Simulation summary

CaLa₂Te₄ (No. 122) by r2SCAN+rVV10 -> density 6.13 g/cm³, energy above competing phases 19 meV/atom, cohesive energy 4.83 eV/atom
Mn₃Pt (No. 194), (101̄1)-oriented surface by r2SCAN meta-GGA -> surface energy 1.8 J/m²